First-principles data

According to G0W0+BSE, rutile TiO$_2$ (P4$_2$/mnm) has an E$_B$ of the lowest-lying direct exciton of 0.247 eV and a real part of the complex refractive index at 589 nm with excitonic effects of 2.641. Measurements on TiO2 (P42/mnm) find an exciton binding energy of 4 meV (rutile, 1.6 K, approximate, 1s exciton peak below main edge, wavelength-modulated optical absorption) and a refractive index of 2.75 (rutile, at 589 nm).

According to G0W0+BSE, GaTlF$_6$ (R-3) has an E$_B$ of the lowest-lying direct exciton of 0.999 eV, an optical gap (lowest bright exciton) of 5.247 eV and a real part of the complex refractive index at 589 nm with excitonic effects of 1.636.